DFT results

At the HISS level, InGa₃N₃As in #8 ((010) biaxial strain, ε = +2%) shows a density of states within about 0.2 eV of the Fermi level of 0.022 states/eV per atom, an energy relative to the unstrained cell of 11.26 meV/atom and a mean in-plane stress, positive in tension of 6.107 GPa.
At the rev-vdW-DF2 level, Cu₂GeS₂Se in #44 shows a density of states within about 0.2 eV of the Fermi level of 0.060 states/eV per atom.
At the DFT-PBEsol level, SrCaAuCu in Amm2 shows a density of states within about 0.2 eV of the Fermi level of 0.549 states/eV per atom, a mean Fermi velocity of 4.880 10⁵ m/s, a shear modulus (Hill average) of 19.34 GPa, a Young's modulus (Hill average) of 50.23 GPa, a Drude plasma energy (mean over directions) of 4.242 eV and a resistivity times mean free path, ρλ (mean over directions) of 15.85 10⁻¹⁶ Ω m².
According to DFT-HSE06, Ta₂FeCoNi₄ in #65 (remark: doubtful: the cell isn't fully relaxed) has a density of states within about 0.2 eV of the Fermi level of 0.384 states/eV per atom, a spin polarisation near the Fermi level of -49.33 % and a largest spin moment on one atom of 3.188 μB.
At the DFT-r2SCAN level, Sn₃S₂Se₂Te₂ in #156 shows a density of states within about 0.2 eV of the Fermi level of 0.214 states/eV per atom.
According to DFT-PBEsol, CaLa₂Ir in #160 has a density of states within about 0.2 eV of the Fermi level of 1.058 states/eV per atom, a mean Fermi velocity of 2.934 10⁵ m/s, a shear modulus (Hill average) of 11.59 GPa, a Young's modulus (Hill average) of 30.26 GPa, an elastic constant C11 of 52.25 GPa and an elastic constant C12 of 25.23 GPa.
At the vdW-DF-cx level, ScSbTe in #129 (fixed ScSbSe cell) shows a density of states within about 0.2 eV of the Fermi level of 0.367 states/eV per atom.
At the r2SCAN+D3(BJ) level, Sr₂Au in #58 shows a density of states within about 0.2 eV of the Fermi level of 0.591 states/eV per atom.
At the EV93 level, Mn₅Al in #123 shows a density of states within about 0.2 eV of the Fermi level of 1.520 states/eV per atom, a spin polarisation near the Fermi level of 53.87 % and a largest spin moment on one atom of 2.832 μB.
According to DFT (LDA), VWP2 in Pmc21 has a density of states within about 0.2 eV of the Fermi level of 0.577 states/eV per atom.
At the DFT-r2SCAN level, CuSn₂ in #225 (remark: doubtful) shows a density of states within about 0.2 eV of the Fermi level of 0.472 states/eV per atom and a mean Fermi velocity of 11.16 10⁵ m/s.
According to DFT-HSE06, BaFeRhP₂ in #119 (+0.5% [001] uniaxial strain) has a density of states within about 0.2 eV of the Fermi level of 0.252 states/eV per atom, an energy relative to the unstrained cell of 0.164 meV/atom and a uniaxial stress, positive in tension of 0.544 GPa.
According to r2SCAN+SOC, A15 V₃Au in #223 ((001) biaxial strain, ε = +1.2%) (remark: doubtful: the average over energy may be far from the value at the Fermi level itself, and can even change the other way) has a density of states within about 0.2 eV of the Fermi level of 1.635 states/eV per atom.
At the DFT-PBEsol level, Ba₂FeAuN in #123 shows a density of states within about 0.2 eV of the Fermi level of 0.760 states/eV per atom, a spin polarisation near the Fermi level of -37.79 %, a shear modulus (Hill average) of 31.39 GPa, a Young's modulus (Hill average) of 81.27 GPa, an elastic constant C11 of 112.7 GPa and an elastic constant C12 of 28.37 GPa.
According to DFT-PBEsol, SnCd₃SSe₃ in #160 has a density of states within about 0.2 eV of the Fermi level of 0.132 states/eV per atom.
According to WC, Ru3Pt in Pm-3m (on the lattice of Fe3Pt) has a density of states within about 0.2 eV of the Fermi level of 0.921 states/eV per atom and a mean Fermi velocity of 6.555 10⁵ m/s.
According to DFT (LDA), Zr₄PtAg in #123 has a density of states within about 0.2 eV of the Fermi level of 0.556 states/eV per atom.
At the AM05 level, Zr2AuZn in P4/mmm shows a density of states within about 0.2 eV of the Fermi level of 0.969 states/eV per atom and a mean Fermi velocity of 3.565 10⁵ m/s.
At the WC level, IrCuAl2 in Fm-3m shows a density of states within about 0.2 eV of the Fermi level of 0.359 states/eV per atom and a mean Fermi velocity of 8.225 10⁵ m/s.
According to DFT (LDA), indium monoarsenide in #129 (remark: doubtful) has a density of states within about 0.2 eV of the Fermi level of 0.194 states/eV per atom and a mean Fermi velocity of 5.194 10⁵ m/s.
At the DFT (LDA) level, Co₂Al₂Si in #164 (+2% strain along [0001], no Poisson relaxation) shows a density of states within about 0.2 eV of the Fermi level of 0.592 states/eV per atom, an energy relative to the unstrained cell of 4.589 meV/atom and a uniaxial stress, positive in tension of 5.912 GPa.
According to DFT (LDA), V₅Mo in #164 ((0001)-plane biaxial strain: +2.4%, cell clamped out of plane) has a density of states within about 0.2 eV of the Fermi level of 1.510 states/eV per atom.
At the BEEF-vdW level, ScPdIn₅ in #123 shows a density of states within about 0.2 eV of the Fermi level of 0.421 states/eV per atom.
According to DFT-r2SCAN, CaScCu2Pb2 in P-3m1 (+0.5% biaxial strain in the (0001) plane) has a density of states within about 0.2 eV of the Fermi level of 0.429 states/eV per atom and a mean in-plane stress, positive in tension of 0.626 GPa.
According to DFT (LDA), SrAuP in #187 has a density of states within about 0.2 eV of the Fermi level of 0.296 states/eV per atom and a mean Fermi velocity of 4.126 10⁵ m/s.
According to DFT-PBEsol, Zn₃Si₅ in #166 has a density of states within about 0.2 eV of the Fermi level of 0.347 states/eV per atom, an elastic constant C11 of 97.29 GPa, an elastic constant C12 of 68.05 GPa, an elastic constant C13 of 81.59 GPa, an elastic constant C33 of 163.4 GPa and an elastic constant C44 of 46.88 GPa.
According to SG4, Zr₄AlC₂As in #187 has a density of states within about 0.2 eV of the Fermi level of 0.511 states/eV per atom.
According to DFT-HSE06, HgSn2Se2Te in P3m1 has a density of states within about 0.2 eV of the Fermi level of 0.169 states/eV per atom.
According to DFT-HSE06, MnFePtGa in #216 (fixed MnFeNiGa cell) has a density of states within about 0.2 eV of the Fermi level of 0.897 states/eV per atom, a spin polarisation near the Fermi level of -71.26 % and a largest spin moment on one atom of 3.893 μB.
At the DFT-HSE06 level, Ta₃Cr in #71 shows a density of states within about 0.2 eV of the Fermi level of 0.677 states/eV per atom and a mean Fermi velocity of 5.031 10⁵ m/s.
According to optB88-vdW, ScZrIr₂ in #65 has a density of states within about 0.2 eV of the Fermi level of 0.632 states/eV per atom and a mean Fermi velocity of 4.865 10⁵ m/s.
According to DFT-PBEsol, rhombohedral elemental antimony ((101̄0) biaxial strain, ε = +1.5%) has a density of states within about 0.2 eV of the Fermi level of 0.075 states/eV per atom, an energy relative to the unstrained cell of 2.972 meV/atom and a mean in-plane stress, positive in tension of 1.033 GPa.